* PtRhO$_{4}$ in P2/m: r²SCAN (remark: the magnetic order is undecided) net magnetic moment 0.2 μB/atom
* GaAsO$_{3}$ in R3m: HSE06 theoretical least direct gap 5.52 eV
* Ra$_{2}$NdFeO$_{5}$ in P2$_{1}$/c: r2SCAN+U density 7.38 g/cm³, energy above competing phases -5 meV/atom
* Hf$_{2}$Os$_{3}$Si in P6$_{3}$/mmc: r²SCAN net magnetic moment 0.0 μB/atom
* Cu$_{2}$AuTaTe$_{4}$ in P$\bar{4}$2m: r2SCAN+D3 net magnetic moment 0.0 μB/atom
* SrLa$_{3}$Al$_{7}$Si in R3m: r²SCAN volume 22 Å³/atom
* hafnon (hafnium(IV) silicate): r²SCAN formation energy -3.5 eV/atom; vs experimental value: formation enthalpy -2050.6 kJ/mol (hafnon (zircon structure), 298 K, drop solution calorimetry)
* Ta$_{2}$MnSi$_{6}$ in C222: PBE volume 14 Å³/atom
* elpasolite Cs2NaLaF6: r²SCAN theoretical least direct gap 7.67 eV
* SrCuScTe$_{3}$ in Cmcm: r²SCAN net magnetic moment 0.0 μB/atom
* PNH$_{3}$I$_{3}$ in Cm: HSE06 theoretical least direct gap 2.76 eV
* Co$_{3}$Ge in Fm$\bar{3}$m: r²SCAN theoretical band gap 0.0 eV
* ZrNi4Sn in F-43m: PBEsol density 9.25 g/cm³, states at Fermi level 0.99 per eV per atom
* Lu$_{5}$Se$_{4}$ in R$\bar{3}$m: r²SCAN net magnetic moment 0.0 μB/atom
* La$_{2}$MgS$_{4}$ in Pnma: HSE06 theoretical band gap 3.7 eV
* Cs2GeBr6 in Fm-3m: HSEsol theoretical band gap 2.0 eV
* KLaCo$_{4}$P$_{4}$ in P4/mmm: r²SCAN energy above competing phases 27 meV/atom, states at Fermi level 0.56 per eV per atom
* USbN in I4/mmm: r2SCAN+rVV10 net magnetic moment 0.0 μB/atom
* Fe$_{2}$BS in P6$_{3}$/mmc: r²SCAN formation energy 0.0 eV/atom
* NaAuO$_{2}$ (sodium aurate) in Cmcm: r2SCAN+rVV10 formation energy -0.9 eV/atom
* VIrSi in Pnma: r2SCAN with spin-orbit coupling in second variation orbital moment of the most magnetic atom in r2SCAN 0.030 μB
* SnMoF$_{5}$ in C2/c: r2SCAN+U theoretical band gap 3.7 eV
* BeB$_{2}$ (beryllium diboride) in P6$_{3}$mc: r²SCAN shear modulus 152 GPa, Young's modulus 352 GPa; vs experimental value: BeB2 (P6/mmm): shear modulus 154 GPa (ceramic, contains a small amount of Be2B, sample density 2.25 g/cm3)
* RbGd$_{2}$F$_{7}$ in P$\bar{4}$2$_{1}$m: PBE density 5.09 g/cm³, energy above competing phases 38 meV/atom, cohesive energy 5.41 eV/atom